rev-vdW-DF2 gives IrF adsorbed on Ir(111) precovered with 3.9 CO per nm² (1.03 nm² cell) a shortest bond from adsorbate Ir to surface Ir of 2.46 Å and a length of the Ir–F bond in the adsorbed state of 1.87 Å.